* ZrIn3 in I4/mmm, tetragonal: OFR2 average volume per atom 21.9 Å^3/atom
* Zr2PtS6 in C2/m, at 6 GPa: r2SCAN+D3(BJ) average volume per atom 18.9 Å^3/atom
* Tl2MnF4 in I4/mmm: WC net spin moment 0.71 μ_B/atom
* Na2LiCa6N3S3 in C2/m, monoclinic: r2SCAN meta-GGA ρ 2.494 g/cm3, mean nearest-neighbour distance 2.374 Å, lattice parameter along the a axis 10.85 Å, unit-cell parameter b 6.689 Å, unit cell dimension c 7.952 Å, β (conventional cell) 94.83 °
* SeO in Ama2, orthorhombic: r2SCAN+D3(BJ) average volume per atom 17.3 Å^3/atom
* Sc4TaNbCo6 in I4/mmm: r2SCAN meta-GGA formation energy per atom -0.30 eV per atom
* SrLaCuS3 in Cmcm, orthorhombic: r2SCAN meta-GGA lattice parameter along the a axis 4.054 Å, unit-cell parameter b 12.97 Å, unit cell dimension c 10.86 Å, ρ 4.495 g/cm3, mean nearest-neighbour distance 2.551 Å, shortest bond length from La to its first coordination sphere 2.867 Å
* Cr2ZrTi2CO4 in Imm2: DFT (PBEsol) (remark: doubtful) average volume per atom 9.8 Å^3/atom
* MgTiN2 in P3m1, trigonal: rVV10 (remark: doubtful) reciprocal of the direction-averaged inverse hole effective mass 0.514 mₑ
* LiAgSi2 in P-6m2, hexagonal: r2SCAN meta-GGA lowest zone-center optical phonon frequency (negative if imaginary) 68.36 1/cm
* RhCu6 in R-3m: DFT-LDA mean density of states in a window of roughly ±0.2 eV centred on EF 0.361 states/eV per atom
* CoCuSn6 in R-3: DFT (PBEsol) (remark: without LO-TO splitting) highest-frequency Γ mode without LO–TO splitting 247 1/cm
* SrMoFeP2 in I-4m2, tetragonal: HSE06 hybrid DFT average volume per atom 18.8 Å^3/atom
* Hf5MnRh4 in P4/mmm, tetragonal: r2SCAN meta-GGA ρ 13.39 g/cm3, mean nearest-neighbour distance 2.777 Å, lattice parameter along the a axis 3.214 Å, unit cell dimension c 16.32 Å, average distance from the Hf site to its 14 nearest neighbors 2.983 Å
* SnMg2F6 in P-62m, hexagonal, -1% strain applied along the [0001] axis: PET-OMat-S (machine-learned potential) average volume per atom 14.1 Å^3/atom
* Ag2MnSnS4 in I-4, tetragonal: r2SCANh largest atomic spin magnetic moment 4.336 μB